DFT results

## α-germanium, S on a lattice site complexed with the H interstitial, at the measured lattice, charge +1, atom: Ge with 1 S at 2.39 Å and 3 Ge at 2.43 to 2.47 Å, 2.4 Å from the defect
r²SCAN results
ground-state Bader charge of Ge: 0.26 e
defect-induced change in the Bader charge on germanium: 0.26 e